First-principles data

Calculations on tetragonal Ge₅SbTe₄ (I4/mmm, tetragonal) with r2SCAN+rVV10, from the Fermi surface yield a directionally averaged Drude plasma energy of 3.77 eV. With r2SCAN, from the Fermi surface, we obtain for orthorhombic Li-In-Sn compound Li₂In₃Sn₃ (Imm2, orthorhombic) a directionally averaged Drude plasma energy of 4.01 eV. With r2SCAN, from the Fermi surface, we obtain for hexagonal ordered Hf₀.₅Zr₀.₅ (P6̄m2, hexagonal) a directionally averaged Drude plasma energy of 3.93 eV. With r2SCAN, from the Fermi surface, we obtain for cubic Y₄SbTe₃ (Pm3̄m, cubic) a directionally averaged Drude plasma energy of 4.93 eV.